[r2SCANh, of the electrons alone, at long wavelengths] ordered Hg₀.₅Cd₀.₅O in C2/m: birefringence = 0.334, refractive index = 2.184
[HSE06, of the electrons alone, at long wavelengths] TaO(AsO₄) in Pnma: birefringence = 0.074, refractive index = 1.808
[PBE0, of the electrons alone, at long wavelengths] Sc₄In₂O₉ in P-3c1: birefringence = 0.054, refractive index = 2.004
[r2SCAN, of the electrons alone, at long wavelengths] GeO₂ (germanium dioxide) in I-43m: birefringence = 0.000, refractive index = 1.501 [experiment: GeO2 (hexagonal, P3121): size of the birefringence = 0.04; GeO2 (quartz, P3121): refractive index = 1.735]
[r2SCAN0, of the electrons alone, at long wavelengths] SrCa4O5 in C2/m: birefringence = 0.001, refractive index = 1.795
[PBEsol+U, on the structure from r2SCAN+U, of the electrons alone, at long wavelengths] double perovskite NiMnIn₂O₆: birefringence = 0.065, refractive index = 2.652
[HSE06, on the structure from r2SCAN, of the electrons alone, at long wavelengths] ZnMnSi₂O₆ in C2/c: birefringence = 0.044, refractive index = 1.711
[r2SCAN, of the electrons alone, at long wavelengths] HgCd2Te3 in Cc: birefringence = 0.016, refractive index = 3.056